Computed values

According to r²SCAN+rVV10, CoTeI (space group Pmmn) has a shortest Co–Te bond length of 2.53 Å and a shortest Co–I bond length of 2.58 Å. At the r²SCAN level, LaRhIn (space group P2₁/m) shows a shortest Rh–In bond length of 2.77 Å and a shortest La–Rh bond length of 2.89 Å. According to r²SCAN, Pd₆Pt₂Cu (space group C2/m) has a Pd–Pd nearest-neighbor distance of 2.64 Å, a shortest Pd–Cu bond length of 2.65 Å and a Pt–Pt nearest-neighbor distance of 2.69 Å. At the r²SCAN+rVV10 level, C₄H₁₆Cl₆N₂Sn (space group Pnnm) shows a shortest N–H bond length of 1.03 Å, a shortest H–C bond length of 1.08 Å and a shortest Sn–Cl bond length of 2.45 Å. According to r²SCAN, KCr3Te3 (space group P63/m) has a shortest Cr–Te bond length of 2.75 Å and a shortest K–Te bond length of 3.68 Å. According to r²SCAN+rVV10, HgIn₂TeS₃ (space group P1) has a shortest In–S bond length of 2.47 Å, a shortest Hg–S bond length of 2.56 Å and a shortest Hg–Te bond length of 2.76 Å. According to r²SCAN+rVV10, ZnGa₂Te₃Se (space group P1) has a shortest Ga–Se bond length of 2.44 Å, a shortest Zn–Se bond length of 2.48 Å and a shortest Ga–Te bond length of 2.62 Å. At the r²SCAN+rVV10 level, Ta₂Te₃ (space group P2₁/m) shows a shortest Ta–Te bond length of 2.74 Å.